Simulation summary

Compound & Symmetry & System & Theory & Remark & Result \\
\hline
N$_2$H$_4$* dissociation to NH$_2$NH* + H* on O/Ru(10$\bar{1}$5) with 8.9 O atoms/nm² & - & 1.35 nm² cell & rev-vdW-DF2 & not checked against measurements; the layer rearranges into a higher form than its reference, and a lower one may exist; the search may have missed a lower arrangement of the layer & energy change of the surface reaction, each species adsorbed on its own 0.60 eV \\
a shorted capacitor of polar (Pca21) HfO2 (111) between Ru(0001) electrodes & - & 6 cation planes thick, hcp Ru strained to fit the film, abrupt single-domain model, polarization counted from cubic fluorite, with 1/2 F added for each outermost cation at its top interface, polarized away from the top interface & TASK on r²SCAN+rVV10 geometries & not checked against measurements & shift in the top-electrode electron injection barrier, referenced to the stoichiometric interface 0.50 eV \\
substrate-free ZrO$_2$ film 6 cation layers thick, cut parallel to the (101) plane of the tetragonal P42/nmc crystal & - & indexed on a 3.6 × 3.6 × 5.2 Å cell, bare, doped with 2 Lu for Zr and 1 O vacancy per 45 Å² cell, dopants in the second cation layer & r²SCAN+rVV10 & not checked against measurements; the k-mesh can miss a band edge; 4f levels left out & IP (surface near the dopants) 6.19 eV; ionisation potential of the surface furthest from the dopants 7.15 eV; E$_{EA}$ at the dopant-side face 1.91 eV; electron affinity (EA) at the face farther from the dopants 2.87 eV; theoretical energy gap (counting any surface states) 4.28 eV \\
hexagonal Os & No. 194 & interstitial C (C$_{\mathrm{i}}$) diffusion & r2SCAN meta-GGA & this method missed its lab check on diffusivities & E$_m$ (3D diffusion, without ZPE) 1.64 eV; activation barrier for 3D migration including zero-point vibrational energy 1.63 eV \\
As atom with a dangling bond and two back bonds to Ga near the boundary between Al$_2$O$_3$ and As-terminated (001) GaAs & - & 0.7 Å into the GaAs from interface 1, the upper As-terminated (001) face of GaAs against Al2O3, total charge 0, reaction: As-H + H′2 → As-H′ + HH′ & HISS & one path at one site in one model; an end point may not be fully relaxed; the path dips below its start; not checked against measurements & reactant-state energy measured from the neutral passivated site and a gas-phase H$_2$ molecule at infinite separation 0.33 eV \\
Si dangling bond with two Si back bonds and one O back bond near the Si(001)/HfSiO$_4$ interface after H addition & - & 0.6 Å into the Si from interface 2, the lower (001) face of Si against HfSiO4 & HISS & one site in one model; shallow levels aren't counted; a lower structure may be missing & charge state of lowest formation energy over the whole Si band gap 0.00 e \\
rutile SnO$_2$ & No. 136 & N at the O position, net spin 1 μB at charge +4 and 2 μB at charge +3, in a metastable form at charge +3 & DD-r²SCAN & it has rearranged away from the named sites; the same atoms are lower as another defect; one charge is never the lowest (negative U); from an extrapolated curve; such values missed their lab check & relaxation energy in charge state +3, from the equilibrium geometry of charge state +4 0.78 eV; S (q = +3, from the q = +4 geometry) 26 \\
Te on Se's site beside a vacancy of Se in the same plane in free-standing monolayer 2H-WSe2 & - & - & HSE06 hybrid DFT & a lower bound, as the guest's own compounds aren't counted; not checked against measurements & E$_{form}$ (neutral, W-rich, solid Te reservoir) 1.78 eV; E$_{form}$ (neutral, Se-rich, solid Te reservoir) 3.72 eV \\
SiH$_2$Cl$_2$ on Co/Si-terminated CoSi(100) with 13.7 preadsorbed Si atoms per nm² & - & 1.17 nm² cell & RPBE//rev-vdW-DF2 & the same calculation in rev-vdW-DF2 missed its lab check on clean surfaces; an adsorbed state may be short-lived; it may split as it lands; it binds differently on the clean surface & change in adsorption energy relative to the clean surface (positive = weaker binding) 0.93 eV \\
clean (111) surface of copper & - & Al atom (bonded to 3 Cl, and to 3 Cu of the surface) of intact adsorbed Al2Cl6, coverage 1.14 per nm² & r²SCAN ΔSCF on r²SCAN+rVV10 geometries & not checked against measurements; partly dissociated, with a bond stretched by over 18%; at best metastable, as a reacted form is lower & Al 2p3/2 BE shift from Al with 4 bonded Cl neighbors in Al$_2$Cl$_6$ vapor (WF of the adsorbate-free surface added) -3.67 eV; initial-state Al 2p3/2 binding energy shift (vs. Al bound to 4 Cl in gaseous Al$_2$Cl$_6$, work function of the adsorbate-free surface added) -0.87 eV; final-state (FS) term of the Al 2p3/2 CLS (ref. Al bound to 4 Cl in Al$_2$Cl$_6$ gas, adsorbate-free surface WF added) -2.80 eV \\
hydroxylated α-Al$_2$O$_3$(0001) with a bridging OH density of 15.3 nm⁻² & - & band of the Mo-Cl stretch of Cl bonded to Mo (mixed with the skeletal bend at Mo bonded to three Cl and two O; the higher in wavenumber of 2 such; 2 modes per cell) at the reacting site after the step O-MoCl4* + H2O → O-MoCl3(OH)* + HCl (earlier: MoCl5 binds at O-H and loses Cl as HCl), 1.4 nm² cell & GGA-PBEsol & such values missed their lab check in r2SCAN+rVV10; the product may have lower forms; less sure, as it couples to atoms that were held & intensity-weighted band centre (harmonic) 387 cm⁻¹ \\
vitreous Hf$_2$Si$_2$O$_5$N$_2$ & - & one N2 molecule, at one cell's bottleneck, in a ring of 3 Hf, 1 Si, 3 N and 1 O atoms, centred 2.15 Å from the nearest atom of the undisturbed glass, closest contact N to N 2.34 Å & transition-state theory on r²SCAN+rVV10 & not checked against measurements; a learned potential made the glass; for the intact gas, which may also react with the glass; the gas is partly an ion, which semilocal DFT favours; uncertain by an order of magnitude or more; a real film may be far more permeable & log₁₀[P/(mol m⁻¹ s⁻¹ Pa⁻¹)] (that cell, dilute gas, 25 °C) -60.8; log₁₀[P/(mol m⁻¹ s⁻¹ Pa⁻¹)] (that cell, dilute gas, 200 °C) -44.2; log₁₀[P/(mol m⁻¹ s⁻¹ Pa⁻¹)] (that cell, dilute gas, 400 °C) -35.7; log₁₀[P/(mol m⁻¹ s⁻¹ Pa⁻¹)] (that cell, dilute gas, 900 °C) -27.0 \\